First-principles data

We ran r²SCAN on HSE06 geometries on a complex of Al-site Li and Al-site Y in AlN (charge -1, spin 1/2, about Cs symmetry, nucleus: Y with 5 N at 2.15 to 2.70 Å, part of the defect, 2.16 Å from the atom with the most spin) and found that its integrated spin magnetization in the atom's Voronoi volume is 0.018 electrons.

When an ordered monolayer of the thiol C18H38S (R-SH → RS* + H*, R = octadecyl, H* on a surface anion) on bare tetragonal SrTiO3(001), TiO2-ended (3.3 molecules per nm², 1 per cell) is calculated with rev-vdW-DF2 (remark: this kind of calculation missed its lab check; such tilts were far too large), the off-normal tilt of the molecular chains is 54 deg.

We ran HSE06 on r²SCAN geometries on a Zn atom (bonded to 5 O; 3.85 Å from the defect) at an O vacancy with one H 2.6 Å away (charge -1; as H on metal; the missing O was bonded to 1 Ga and 2 Zn; the metals nearest to the vacant site are Zn at 1.4 Å, Zn at 1.5 Å, Zn at 1.8 Å, Ga at 2.5 Å and Zn at 2.9 Å) in amorphous Ga-Zn oxide (Ga:Zn = 1:5) (remark: such values missed their lab check; a learned potential made the glass; it may ionize in a larger cell; metals trap two of the electrons, and in HSE06 such forms are almost never as stable as charge +1; the sign means little, as η is near 1) and found that its C_Q(⁶⁷Zn) is 12.3 MHz.

When the band of the O-H stretch of hydrogen-bonded OH bonded to two Hf (one mode per cell) at the reacting site before the step O-H* + HfCl4 → O-HfCl3* + HCl on amorphous HfO2 slab bearing 6.7 OH per square nanometer of surface (cell area 1.2 nm²) is calculated with DFT (PBEsol) (remark: not checked against measurements; one small patch, and a learned potential made the glass), the IR band intensity per simulation cell (electric field along the surface normal) is 9.2 km/mol.

When In-site Ag in InN is calculated with DFT (r2SCAN) (remark: the spin is unsure), the number of unpaired electrons (q = +2) is 0.0, the number of unpaired electrons (q = +1) is 3 and the m_loc(Ag), q = +1, PAW-sphere projection is 0.52 Bohr magnetons.

When the reaction Si-N + H2 → Si-H + H-N of one molecule with one Si-N bond in amorphous Hf2Si2O5N2 (at one 1.78 Å bond picked for a low product, with the attacked Si bonded to 3 O and 1 N, and the leaving N to 3 Si at angles of 116° and 120° to the bond) is calculated with r²SCAN+rVV10 (remark: not checked against measurements; a learned potential made the glass; the search is unsure in glasses with a metal), the insertion energy of the intact molecule from the gas phase to a site beside the bond in the empty glass is 0.35 eV.

We ran LAK on r²SCAN geometries on the 48 Zn atoms in amorphous Ga-Zn-O with Ga:Zn = 1:2 (no defects, quench #3) (remark: such values missed their lab check; a learned potential made the glass) and found that its mean abs(C_Q) of Zn-67 over all sites is 21.9 MHz, its mean absolute ⁶⁷Zn quadrupolar coupling constant C_Q over the 38 sites coordinated by 4 O atoms is 22.5 MHz and its mean absolute ⁶⁷Zn quadrupolar coupling constant C_Q over the 10 sites coordinated by 5 O atoms is 19.8 MHz.

We ran DFT (r2SCAN) on F on O's site next to F on O's site in Si2N2O (Cmc21) (in its lowest form at each charge) (remark: not checked against measurements) and found that its defect relaxation volume for q = 0 is -4.3 Å^3, its slope of the defect formation energy versus biaxial strain in the (001) plane (tensile positive) for charge state 0 is 144 meV/% and its formation energy change per unit tensile strain under [100] uniaxial stress, defect charge 0 is 136 meV/%.

We ran r²SCAN+rVV10 on the reaction Hf* + 4 F* + 3 iPrOH(g) → Hf vacancy + HfF(OiPr)3(g) + 3 HF(g) at a top Hf atom (originally bonded to 6 F) on HfF4 (100) (1.52 nm² surface cell) (remark: this method missed its lab check on which materials etch) and found that its overall reaction energy per atom removed is 4.87 eV.

We ran ωB97M-V//ωB97X-D3(BJ) on the gas-phase reaction Hf(MeCp)2(CH3)2 + SiH(NH2)3 → HfH(MeCp)2(CH3) + Si(CH3)(NH2)3 (second reactant: a molecular model of a hydride on nitride; surface modeled: silicon nitride) (remark: not checked against measurements) and found that its ΔH_rxn at 298 K is -20.9 kJ mol⁻¹, its ΔGr at 1 bar and 100 °C is -26.3 kJ mol⁻¹, its ΔGr at 1 bar and 200 °C is -27.4 kJ mol⁻¹, its ΔGr at 1 bar and 300 °C is -28.4 kJ mol⁻¹ and its ΔGr at 1 bar and 400 °C is -29.3 kJ mol⁻¹.

When polar orthorhombic (Pca21) HfO2 with Lu on 6.25% of the cation sites and compensating vacancies on 1.56% of the O sites ((001) film at +2% biaxial strain, one quasi-random Hf30Lu2O63 cell) is calculated with r²SCAN+rVV10, the density is 10.150 g/cm3 and the effective polar phonon frequency ω_eff is 284 cm^-1.

We ran DFT (r2SCAN) on C on Si's site with added H near the interface of SiO2 on 4H-SiC(11-20) (0.9 Å into the 4H-SiC from interface 1) (remark: one site in one model; not checked against measurements) and found that its hydrogen binding energy (positive when bound, relative to the free atom) for a charge-conserving reaction at q = +1 is 4.27 eV, its hydrogen binding energy (positive when bound, relative to the free atom) for a charge-conserving reaction at q = -1 is 3.77 eV, its energy released on capture of an isolated hydrogen atom from vacuum (EF − EV = 0 in 4H-SiC) is 3.77 eV, its H binding energy Eb (free-atom reference, positive if bound, EF at 4H-SiC midgap) is 2.59 eV and its binding energy with respect to free atomic hydrogen for a Fermi level at the 4H-SiC conduction-band edge (positive means favourable) is 3.77 eV.

We ran DFT (r2SCAN) on interstitial Ca diffusion in α-quartz GeO2 (path: the lowest for long-range travel along one line, charge +2) (remark: not checked against measurements) and found that its lowest principal component of the activation elastic dipole tensor, transition state minus the orientation average of the ground state (positive if the crystal expands) is -4.7 eV, its ΔP2 (ΔP1 ≤ ΔP2 ≤ ΔP3), principal values of the saddle-point elastic dipole minus the orientation-averaged ground-state dipole, positive = expansive is -0.5 eV and its largest principal value of the saddle-point elastic dipole tensor relative to the orientationally averaged ground-state dipole tensor (positive for lattice expansion) is 5.6 eV.

When an ordered monolayer of the phosphonic acid C11H25O4P (R-PO(OH)2 → RPO3H* + ½ H2, R = 11-hydroxyundecyl) on pristine TiN(100) is calculated with r²SCAN+rVV10 on rev-vdW-DF2 geometries (remark: not checked against measurements; a small difference, which magnifies errors), the reaction energy per additional molecule as coverage goes from 3.20 to 3.74 nm⁻² (negative if favourable) is -5.0 eV and the reaction energy per additional molecule as coverage goes from 3.74 to 4.48 nm⁻² (negative if favourable) is -4.6 eV.

We ran r²SCAN+rVV10 on the band of the antisymmetric N-C stretch of CH3 bonded to N (mixed with the rock of CH3 bonded to N; one mode per cell) at the reacting site after the step SiMe3(NMe2) → SiMe3* + NMe2* on clean (111) surface of silver (cell area 1.2 nm²) (remark: the product may have lower forms) and found that its average length of the stretching bonds is 1.457 Å, its Cartesian spring constant between the bonded atoms along the internuclear axis is 19.0 eV/Å² and its relative weight of the specified vibration in the band is 72 %.

We ran harmonic transition-state theory on r²SCAN+rVV10//rev-vdW-DF2 on the decomposition of the NH adsorbate to H and N adatoms on aluminum-terminated NiAl(100) (remark: the same calculation in rev-vdW-DF2 missed its lab check on barriers) and found that its 200 °C forward rate constant, log10(k/s⁻¹) is -2.6, its 300 °C forward rate constant, log10(k/s⁻¹) is 0.2, its 400 °C forward rate constant, log10(k/s⁻¹) is 2.2 and its common logarithm of the rate constant of the back reaction in s⁻¹ per site, at 300 °C and unit coverages is -4.5.

We ran r²SCAN with semicore states on an O atom (bonded to 3 Ga at 1.85 to 1.95 Å) in amorphous In-Ga-O with In:Ga = 1:1 (no defects, quench #7) (remark: such values missed their lab check; a learned potential made the glass) and found that its nuclear quadrupole coupling constant C_Q of ¹⁷O is 7.19 MHz.

When the gas-phase dissociation Hf(OMe)4(SMe2)⁺ → Hf(OMe)4 + Me2S⁺ is calculated with ωB97M-V//ωB97X-D3(BJ) (remark: not checked against measurements), the 0 K dissociation energy is 1.07 eV.

When an oxygen–yttrium divacancy in cubic Y2O3 (Ia-3) (charge 0, spin 1/2, on the Y site with 6 O at a mean 2.28 Å, about C1 symmetry, nucleus: O with 3 Y at 2.18 to 2.21 Å, 3.18 Å from the atom with the most spin) is calculated with hybrid DFT (HSE06) (remark: this charge is never the stable one), the smallest-magnitude principal value of the ¹⁷O hyperfine tensor is -0.09 MHz, the intermediate-magnitude principal value of the ¹⁷O hyperfine tensor is -0.31 MHz, the principal component of A(¹⁷O) with the largest absolute value is -13.1 MHz and the core spin-polarisation contribution to A_iso(¹⁷O) is 3.61 MHz.

When tungsten (110) surface, bare before adsorption, with 4.7 × 10¹⁴ S atoms/cm² adsorbed (0.85 nm² surface cell) is calculated with r²SCAN+rVV10 (remark: from a provisional projection), the initial-state average ICOHP of the back bonds to W left unbroken, for surface W that gains 1 added S neighbors is -2.60 eV and the final-state average ICOHP of the unbroken back bonds to W of surface W atoms having 1 added S neighbors is -2.45 eV.

We ran rev-vdW-DF2 on r²SCAN+rVV10 geometries on one NH3 molecule in a-As2Se3 (at the limiting aperture of a single model cell, centered 1.48 Å from the closest atom of the undeformed glass, with a nearest contact of 2.31 Å from diffusant H to network Se) (remark: not checked against measurements; a learned potential made the glass; one of the path's saddles is unconfirmed, so the barrier may be too low; a lower path may be missing) and found that its energy barrier for permeation from the gas phase to the highest saddle point on the most favourable path through the glass is 0.52 eV and its overall diffusion barrier along the optimal minimum-energy path (MEP) through the glass, referenced to the lowest-energy site is 1.06 eV.

When a Si atom (in C8H20N2Si; bonded to 2 N, and to O and 2 Ru of the surface) of reacted SiH2(NEt2)2 (split into C8H20N2Si (on O and Ru) and 2 × H (on Ru)) on 0.25 ML O(hcp)/Ru(0001)-(2×2) (at a coverage of 0.57/nm²) is calculated with r²SCAN+rVV10 (remark: other products may be lower), the Si-N bond length (min) is 1.72 Å, the distance from Si to its farthest bonded N neighbor is 1.81 Å, the Si–O bond length to the surface is 1.70 Å, the d_min(Si_ads–Ru_surf) is 2.57 Å, the max. Si-Ru bond length (adsorbate-substrate) is 2.70 Å and the height above the topmost non-hydrogen atom of the adsorbate-free surface is 0.9 Å.

When a free-standing (112) film of 8 cation layers cut from tetragonal (P42/nmc) ZrO2 (indexed on a 3.6 × 3.6 × 5.2 Å cell, with 1 × (3 O replaced by 2 N) on each face per 37 Å² cell) is calculated with LDA on r²SCAN+rVV10 geometries (remark: not checked against measurements; the bare film is only metastable; it may have no barrier to the lower form; only metastable), the ΔE per 3 O → 2 N substitution (vs. bare film, NH3 in, H2O out, negative if favorable) is 4.232 eV.

We ran HISS on a complex of a C substitutional and a Te substitutional in Si (spin state with total moment 1 μB for defect charge +1 and 0 μB for defect charge 0) (remark: such values missed their lab check) and found that its vertical emission energy for radiative electron capture at charge state +1 is 0.46 eV, its E_abs for electron photoemission to the conduction band from q = 0 (vertical) is 0.77 eV, its classical (Franck-Condon) emission energy for radiative hole capture at charge 0 is 0.65 eV and its vertical excitation energy from the VBM to the defect level, initial charge state +1 is 0.97 eV.

We ran DD-PBE0 + transition-state theory with r²SCAN prefactors on H_i in a-In-Ga-Zn-O (In:Ga:Zn = 1:2:1) (averaged over sites) (remark: a learned potential made the glass; not checked against measurements; leaves out hops that are too fast for the theory, which lowers the mean) and found that its log₁₀ Γ (Γ in s⁻¹), minimum-barrier O-to-O proton hop, charge +1, T = 400 °C is 7.4.

When In-site Nb in rhombohedral ZnInGaO4 (R3m) (ordered host, 1×10²⁰ defects per cm³ in charge state +2, excluding free-carrier scattering) is calculated with HSE06 (partly with r²SCAN force constants) + T-matrix and Boltzmann transport (remark: the same calculation in r2SCAN missed its lab check on dopants that give free carriers; the defect's scattering is probably a little low; the change in the bonds probably reaches beyond the atoms calculated; the real, disordered material conducts heat much less well), the lattice thermal conductivity along the c axis at room temperature is 14.8 W/m-K.

We ran r²SCAN with HSE06 band edges on Ga-site Pt in GaP and found that its ZPL energy for electron capture by the 0 charge state is 1.36 eV, its relaxation energy for electron capture in charge state 0 is 0.15 eV, its mean phonon energy of the q → q − 1 electron-capture transition with q = 0 is 32 meV, its lower bound on the HR factor for electron capture at charge 0 is 4.6, its classical nonradiative multiphonon (NMP) barrier for electron capture in charge state 0 is 2.49 eV and its PL FWHM (300 K, electron capture, initial charge 0) is 0.22 eV.

We ran optB86b-vdW on r²SCAN geometries on Hf-site Ir in hexagonal HfB2 (P6/mmm) (remark: not checked against measurements; may not be converged with the cell's size) and found that its solution energy of Ir relative to bulk Ir and bulk Hf is 5.51 eV.

When an O atom (bonded to 3 In; 3.97 Å from the defect) at an O vacancy (charge +2; the missing O was bonded to 3 In and 1 Zn; nearest metals Zn at 1.3 Å, In at 2.3 Å, In at 2.4 Å, In at 2.9 Å and Zn at 3.2 Å) in amorphous In-Zn-O with In:Zn = 5:1 is calculated with HSE06 on r²SCAN geometries (remark: such values missed their lab check; a learned potential made the glass; includes a lasting rearrangement of the glass), the nuclear quadrupole coupling constant C_Q of ¹⁷O is 5.18 MHz.

We ran harmonic transition-state theory on rev-vdW-DF2 on the reaction CHNH2* → CHNH* + H* on Al-terminated D023-ZrAl3(110) (remark: this method missed its lab check on barriers) and found that its 200 °C forward rate constant, log10(k/s⁻¹) is 4.5, its 300 °C forward rate constant, log10(k/s⁻¹) is 6.0, its 400 °C forward rate constant, log10(k/s⁻¹) is 7.0 and its common logarithm of the rate constant of the back reaction in s⁻¹ per site, at 300 °C and unit coverages is -0.1.

When Be on Si's site next to interstitial O in 4H-SiC (P63mc) (4H polytype, charge -1, Cs symmetry, local vibrational mode: the 3rd highest of 4, in a phonon gap) is calculated with DFT (r2SCAN) (remark: its lab check passed, but had no case like this), the isotopic shift in harmonic frequency when the defect's ¹⁶O is replaced by ¹⁸O is -1.9 cm^-1.

When Hf-site Pt in tetragonal HfSiO4 (I41/amd) is calculated with hybrid DFT (HSE06) (remark: spin-orbit coupling matters here, and is left out; less sure for a partly filled d or f shell; a charge may not be stable; the carriers may be the host's own; the host's gap may be too narrow), the double donor level (2+/+) above Ev is 0.18 eV and the double donor level (2+/+) below Ec is 7.06 eV.